Simulation summary

Crystal; Case; Functional; Remark; Relative energy of the transition state (zero = separated reactants) [eV]
SiO2(101) surface (α-cristobalite) bearing 4.9 OH/nm² as single silanols; "reaction O-Zr(C5H5)(NMe2)2* + H → O-Zr(C5H5)(NMe2)* + HNMe2 (ligand's removal by a hydrogen atom; following O-H* + ZrCp(NMe2)3 → O-Zr(C5H5)(NMe2)2* + HNMe2; the grafted Zr is bonded to one O of the surface), slab model with a 1.63 nm² lateral cell"; r²SCAN+rVV10; not checked against measurements; -0.45